{"compound": "Cd₄O₈SiSn", "space_group": "P2/m, No. 10", "method": "r2SCAN meta-GGA", "remark": "doubtful", "hole effective mass mh* harmonically averaged over directions [mₑ]": 5.152}
{"compound": "CsF₅Pb₂", "space_group": "I4/mmm, No. 139", "method": "WC", "hole effective mass mh* harmonically averaged over directions [mₑ]": 0.873, "elastic tensor component C11 [GPa]": 90.71, "elastic tensor component C12 [GPa]": 49.67, "elastic tensor component C13 [GPa]": 3.12, "elastic tensor component C33 [GPa]": 26.78}
{"compound": "Ga₄InN₅", "space_group": "Immm, No. 71", "method": "r2SCAN+D3(BJ)", "hole effective mass mh* harmonically averaged over directions [mₑ]": 0.613}
{"compound": "As₂Ca₂Sr", "space_group": "P-3m1, No. 164", "method": "r2SCAN+D3(BJ)-ATM", "hole effective mass mh* harmonically averaged over directions [mₑ]": 0.620}
{"compound": "AlCdIn₃O₈Zn", "space_group": "R3m, No. 160", "method": "r2SCAN+rVV10", "remark": "doubtful", "hole effective mass mh* harmonically averaged over directions [mₑ]": 1.335}
{"compound": "Al₃AsInSb₃", "space_group": "Pm, No. 6", "method": "r2SCAN meta-GGA", "hole effective mass mh* harmonically averaged over directions [mₑ]": 0.161}
{"compound": "AgBHg₂S₄", "space_group": "I-4, No. 82", "method": "HSE06 hybrid DFT", "remark": "doubtful", "hole effective mass mh* harmonically averaged over directions [mₑ]": 0.327}
{"compound": "KScPo2", "space_group": "P63/mmc", "method": "r2SCAN meta-GGA", "hole effective mass mh* harmonically averaged over directions [mₑ]": 0.278}
{"compound": "Ba₄PoTe₃", "space_group": "Pm-3m, No. 221", "method": "optPBE-vdW", "hole effective mass mh* harmonically averaged over directions [mₑ]": 0.381, "shear modulus (VRH average) [GPa]": 16.69, "E_Hill [GPa]": 41.97, "max. Γ phonon freq. (computed cell) [1/cm]": 95.92, "ΔE_mix vs. Fm-3m BaPo and Fm-3m BaTe [meV/atom]": 2.663, "Poisson's ratio (Hill)": 0.257}
{"compound": "HfMg₆O₈", "space_group": "Fm-3m, No. 225", "method": "HLE16", "remark": "doubtful", "hole effective mass mh* harmonically averaged over directions [mₑ]": 2.518}
{"compound": "FeGa₆Ru", "space_group": "Pmn2₁, No. 31", "method": "r2SCAN meta-GGA", "hole effective mass mh* harmonically averaged over directions [mₑ]": 0.887, "max. Γ phonon freq. (computed cell) [1/cm]": 336.1, "ΔE_mix vs. P42/mnm FeGa₃ and P42/mnm RuGa₃ [meV/atom]": 5.405}
{"compound": "Br₆GeRbSb", "space_group": "P312, No. 149", "method": "r2SCAN meta-GGA", "remark": "doubtful", "hole effective mass mh* harmonically averaged over directions [mₑ]": 5.363}